DFT results

At the GGA-PBEsol level, hexagonal LaB$_4$C$_4$ (space group No. 187) shows a DOS within ~0.4 eV of E$_F$ of 0.335 states/eV per atom and a highest Γ-point phonon frequency of the simulation cell of 1129 cm-1.
According to GGA-PBEsol, a neutral vacancy on the Nb sublattice (site 3 of 3) in rhombohedral TiNb$_5$C$_3$ (space group No. 146) (36-site supercell) has a DOS within ~0.4 eV of E$_F$ of 0.650 states/eV per atom.
At the HISS level, a neutral C vacancy (site 1 of 2) in V4C3 (space group Cmmm) (28-atom cell) shows a DOS within ~0.4 eV of E$_F$ of 0.418 states/eV per atom.
At the LDA level, monoclinic Be$_2$HgZn$_3$S$_6$ (space group No. 5) shows an electron effective mass of 0.21 m_0.